When the reaction H* → H(g) (desorption of a radical) at a surface Si atom at a step's edge on stepped H-terminated 4H-SiC(0001̄) surface with bilayer-high steps (2.62 nm² supercell) is calculated with ωB97M-V//r2SCAN+rVV10 (remark: not checked against measurements), the desorption reaction energy is 4.17 eV.
We ran rev-vdW-DF2//r2SCAN+rVV10 on the reaction H* → H(g) (desorption of a radical) at a surface Ga atom on otherwise clean GaAs(001)-c(4×4)α (a neighbouring As bears nothing, the dimer is the middle one of its block, 1.28 nm² cell) (remark: not checked against measurements) and found that its desorption reaction energy is 2.25 eV.